[HSE06] Co2AgCu in I-4m2, no. 119 (remark: doubtful: the cells may be in different spin or electronic states, so their differences needn't come from the stated change): magnetic moment = 1.0 μB/atom
[PBEsol] Cr2Pt9Cu in P4/mmm, no. 123: magnetic moment = 0.4 μB/atom
[PBEsol] TiFe2In in P4/mmm, no. 123, spins 90° spiral: magnetic moment = 0.0 μB/atom
[r2SCAN] CeSF in P4/nmm, +0.75% biaxial strain in the (001) plane: magnetic moment = 0.3 μB/atom
[PBEsol] Co5Zn3 in Cmmm, no. 65: magnetic moment = 0.8 μB/atom
[HSE06] FeMoCo16 in C2/m: magnetic moment = 1.9 μB/atom
[PBEsol] Co4Fe3Ni in P-4m2, no. 115, at 12 GPa: magnetic moment = 1.7 μB/atom
[HSE06] AgTlCoCl4 in I-4, no. 82, spins parallel: magnetic moment = 0.4 μB/atom
[PBEsol] IrMn7 in Fm-3m, no. 225 (remark: doubtful): magnetic moment = 0.2 μB/atom
[r2SCAN] YCr2Si2 in I4/mmm, no. 139, +2% biaxial strain in the (001) plane, other dimensions held: magnetic moment = 0.0 μB/atom
[r2SCAN] GdCu2Ge2 in I4/mmm, no. 139: magnetic moment = 1.4 μB/atom
[PBEsol] MnFe3 in R-3m, +1.2% uniaxial strain along [0001]: magnetic moment = 1.8 μB/atom